First-principles data

According to r2SCAN molecular dynamics, one impact of a neutral 25 eV Ar atom on Si(111) with a monolayer of Cl in on-top sites (one per top-layer Si) (normal incidence, impact parameter 1.72 Å to Cl (2.1 Å above the top) and 1.72 Å to Si (at the top), slab at 0 K, depths below the host's highest atom, negative above it) (remark: one trajectory, not a mean) has a depth of the projectile (at 40.6 fs) of -1.50 Å, a depth of the projectile (at 49.3 fs) of -0.89 Å, a depth of the projectile (at 53.8 fs) of -0.69 Å, a depth of the projectile (at 77.1 fs) of -0.77 Å, a depth of the projectile (at 120.6 fs) of -2.03 Å and a depth of the projectile (at 174.6 fs) of -3.84 Å.